DFT results

Crystal  Case  Method  Remark  Result
Zn-substituted rutile TiO2 with interstitial hydrogen (16-f.u. supercell, 1 Zn_Ti, 2 H_i)  lowest arrangement found, stress-free, space group P1  GGA-PBEsol  not checked against measurements; the rutile cell can't hold a distortion that may lower it  lowest zone-center optical phonon (50-atom cell, no LO-TO splitting) 36 cm-1; highest zone-center optical phonon (50-atom cell, no LO-TO splitting) 3234 cm-1
Sb/N co-substituted rutile TiO2 (1 Ti-site Sb and 1 O-site N per 16 f.u.)  lowest arrangement found, stress-free, space group Cm  GGA-PBEsol  not checked against measurements  lowest zone-center optical phonon (48-atom cell, no LO-TO splitting) 58 cm-1; highest zone-center optical phonon (48-atom cell, no LO-TO splitting) 862 cm-1
rock-salt MgO with 2 Sc and 2 Li on Mg sites in a 16-formula-unit supercell  lowest arrangement found, stress-free, space group C2/m  GGA-PBEsol  not checked against measurements  lowest zone-center optical phonon (32-atom cell, no LO-TO splitting) 202 cm-1; highest zone-center optical phonon (32-atom cell, no LO-TO splitting) 639 cm-1
a (111) superlattice of perovskite CaTiO3 and CaZrO3  3 and 1 cation planes in turn, stress-free, space group P21/c  GGA-PBEsol  not checked against measurements  lowest zone-center optical phonon (40-atom cell, no LO-TO splitting) 86 cm-1; highest zone-center optical phonon (40-atom cell, no LO-TO splitting) 796 cm-1